Q: What does ωB97M-V//ωB97X-D3(BJ) give for the gas-phase EI fragmentation pathway Mo(OH)2 + e⁻ → [Mo(OH)]⁺ + OH + 2e⁻ (remark: not checked against measurements)?
A: The minimum energy thermochemically required for the reaction at 0 K is 11.66 eV.

Task: estimate the HSE06 on r²SCAN+rVV10 geometries result for the Ruddlesden-Popper phase Ca3Zr2O7 ((001) film at +2% biaxial strain, space group Cmc21) (remark: not checked against measurements).
Answer: calculated energy band gap 5.5 eV

Task: estimate the ωB97X-D3(BJ) result for the gas-phase complex formed between WCl5 and Si(OH)(CH3)(OSiH3)2 before they react to yield W(OSi(CH3)(OSiH3)2)Cl4 and HCl (doublet; second reactant: a molecular model of a silanol beside a methyl; surface modeled: a low-k organosilicate).
Answer: separation of the hydrogen and chlorine atoms between which the reaction forms a bond 2.67 angstrom and Mayer bond order of the new H–Cl bond made by the reaction 0.02

Q: What does r²SCAN+rVV10 give for the reaction pyridine → C5H4N* + H* (by C-H scission) on O-terminated TiN(111) with 1 ML O on the sites of the next N layer and H on 1/3 of the O atoms (0.93 nm² cell) (remark: this method missed its lab check on barriers; from a constrained structure, not a true saddle)?
A: The activation barrier from the adsorbed state is 3.72 eV and the ΔE‡ relative to the separated reactants is 2.90 eV.

Task: estimate the r²SCAN+rVV10 result for the reaction [C4H9S]* + HfCl4 → Cl* + [C4H9S]HfCl3* at a full inhibitor layer of butanethiol (bound by BuSH + OH* → C4H9S* + H2O; 3.1 per nm²), less one molecule per cell, on amorphous Ta2O5 film surface with an areal OH density of 4.7/nm² (1.27 nm² cell) (remark: not checked against measurements; one patch of a glass that a learned potential made; the slab has a lower form).
Answer: ΔE, separated reactants → adsorbed products -1.78 eV and reaction energy from the separated reactants to the separated products 0.45 eV

Q: What does r²SCAN+rVV10//rev-vdW-DF2 give for the CCCHCO* fragmentation step giving CHCO* + C2* on an W(110) slab (remark: not checked against measurements)?
A: The reaction energy E_rxn, non-interacting separate adsorbates is -1.12 eV.

Q: What does HSE06 ΔSCF give for a Hf atom (bonded to 5 O at 1.94 to 2.32 Å and 1 Zr at 3.38 Å; 1.8 Å from the defect's centre; 1.5 Å into the orthorhombic Hf0.5Zr0.5O2 from the interface) at an O vacancy (charge -2; 1.8 Å into the orthorhombic Hf0.5Zr0.5O2 from the interface) in a stack of orthorhombic Hf0.5Zr0.5O2(100) on amorphous SiO2 (remark: atoms' shifts narrowly missed their lab check; one small model of the interface; the alloy is an ordered stand-in; the frozen core made Hf's shifts 21% too large in test molecules)?
A: The core-level Hf 4f binding-energy shift (relative to the mean line inside the orthorhombic Hf0.5Zr0.5O2 without the defect) is -2.07 eV.

Q: What does r2SCAN give for the vacancy-F pair (Vac_Ga–F_N) in hexagonal GaN (net spin 1 μB at charge +2 and 2 μB at charge +1) (remark: the spin is unsure; may be a broken-symmetry spin state; one charge would lose its carrier to a band; such values missed their lab check)?
A: The emission linewidth at 0 K for electron capture by the +2 charge state is 0.33 eV.

Q: What does r²SCAN+rVV10 give for an N atom (in C3H8N; bonded to 2 C, and to Si of the surface) of reacted Hf(NEtMe)4 (split into C6H16HfN2 (on O and Si) and 2 × C3H8N (on Si)) on dried a-SiO2 slab with a free OH coverage of 1.4 nm⁻² and strained Si exposed at the surface (coverage 0.69 per nm²) (remark: one small patch, and a learned potential made the glass; the surface is metastable, as it has a lower form; other products may be lower)?
A: The smallest bonded N–C distance is 1.45 angstrom, the length of the longest nitrogen–carbon bond is 1.46 angstrom, the N–Si(surf) bond length is 1.70 angstrom and the height above the topmost non-hydrogen atom of the adsorbate-free surface is -0.5 angstrom.

Q: What does r2SCAN give for the Σ5 (310)[001] symmetric tilt grain boundary in bcc Mo (pulled along its normal at 0 K with the lateral lattice held, 26-site bicrystal 3.2 Å across at its narrowest with boundaries 13 Å apart, 450 eV cutoff, strain counted from the clean bicrystal's length)?
A: The distance between the Mo-Mo neighbours that the load stretches most (at 0% strain) is 2.53 Å and the largest void radius r_void to the nearest atomic center at ε = 0% is 2.1 angstrom.

Task: estimate the HISS + transition-state theory with a kT/h prefactor result for the O_3≡Si• center near the Si(110)/nitrided SiO2 interface (6.1 Å into the amorphous SiO2 from interface 1, total charge 0, reaction: Si• + H2 → Si-H + H) (remark: one path at one site in one model; the same calculation in HSE06 missed its lab check).
Answer: log10 of the zero-point-energy-corrected forward reaction frequency in Hz (s⁻¹) at 125 °C 8.4, log10 of the zero-point-energy-corrected forward reaction frequency in Hz (s⁻¹) at 400 °C 10.5, log10 of the backward rate constant in s⁻¹, including ZPE correction, at 125 °C 11.0 and log10 of the backward rate constant in s⁻¹, including ZPE correction, at 400 °C 12.0

Q: What does PBEsol ΔSCF on r²SCAN+rVV10 geometries give for a surface Al atom (bonded to 3 O, and to N of the adsorbate; 0.3 Å above the adsorbate-free surface's top heavy atom; one of 2 alike) beside reacted ZrCp(NMe2)3 (split into C6H18N3Zr (on Al and O) and C5H5 (on Al)) on bare α-Al2O3(0001) (coverage 0.73 per nm²) (remark: its lab check passed, but had no case like this; other products may be lower)?
A: The Al 2p3/2 BE shift from the substrate signal is -0.41 eV.

Q: What does RPBE//r²SCAN+rVV10 give for the reaction O-H* + Hf(NEtMe)4 → O-Hf(NEtMe)3* + HNEtMe (first ligand exchange) on hydroxylated monoclinic ZrO2(001), with 7.5 bridging OH per nm² (1.07 nm² cell) (remark: r2SCAN+rVV10 missed its lab check on barriers; crowded by its periodic images)?
A: The activation energy from the adsorbed state is -0.07 eV, the saddle-point energy relative to the reactant asymptote is 1.73 eV and the reverse energy barrier from the product state before desorption is 0.29 eV.

Q: What does scalar-relativistic CCSD(T) give for an isolated pair of neutral Be and P atoms (lowest electronic state found, relative to the separate atoms) (remark: not checked against measurements)?
A: The V(r = 0.07 Å) is 7858.1 eV, the V(r = 0.1 Å) is 4682.9 eV, the V(r = 0.125 Å) is 3295.2 eV, the V(r = 0.15 Å) is 2436.9 eV, the V(r = 0.2 Å) is 1486.1 eV and the V(r = 0.25 Å) is 998.8 eV.

Q: What does r²SCAN+rVV10 give for a parallel bilayer of InSe midway between AbbA BccB and AbbA CaaC stacking (at -2% biaxial strain, sites lettered from the bottom, anions in capitals) (remark: not checked against measurements)?
A: The ΔE vs. AbbA BccB stacking is 16.41 meV per unit cell and the distance from the top atomic plane of the lower layer to the bottom atomic plane of the upper layer is 3.289 angstrom.

Task: estimate the optB88-vdW//rev-vdW-DF2 result for SiH2 on the Sc/Si-terminated ScSi(010) surface (c < a < b setting) (remark: the same calculation in rev-vdW-DF2 missed its lab check; the program warned about an electronic state).
Answer: energy of formation from SiH4(g) and H2(g) -0.69 eV